Calculated properties

1. trigonal InAl₂As₂Sb in P3m1: DFT (PBEsol) formation energy per atom -0.21 eV per atom
2. hexagonal ordered GaTe₀.₅S₀.₅ in P6̄m2: PBE+D3(BJ) formation energy per atom -0.46 eV per atom
3. monoclinic Pb₃Se₂Te in P2₁/m: DFT (r2SCAN) (remark: doubtful: it includes the strain energy of another functional's geometry) formation energy per atom -0.63 eV per atom
4. SnGeTe2 in R3m: DFT (PBEsol) formation energy per atom -0.19 eV per atom
5. monoclinic ordered Ga₀.₂₅Al₀.₇₅As₀.₅Sb₀.₅ in Pm: SevenNet-0 (machine-learned potential) formation energy per atom -0.30 eV per atom
6. tetragonal Ba₂MnFeO₆ in P4/mmm: DFT (PBEsol) formation energy per atom -2.13 eV per atom
7. ZrTi3Cr2N6 in P2/m: DFT (LDA) (remark: doubtful: it includes the strain energy of another functional's geometry) formation energy per atom -1.64 eV per atom
8. CsCl-type AuMg: DFT (PBEsol) formation energy per atom -0.60 eV per atom
9. triclinic Pt₃Te₂Se₂S₂ in P1: DFT (PBE) (remark: doubtful: it includes the strain energy of another functional's geometry) formation energy per atom -0.30 eV per atom
10. rhombohedral TlGaTeS in R3m: PBE+D3(BJ) formation energy per atom -0.20 eV per atom
11. orthorhombic AlB₃N₄ in Amm2: DFT (PBEsol) formation energy per atom -1.11 eV per atom
12. LaSi2TaO8 in I-4m2: DFT (PBE) (remark: doubtful: it includes the strain energy of another functional's geometry) formation energy per atom -2.76 eV per atom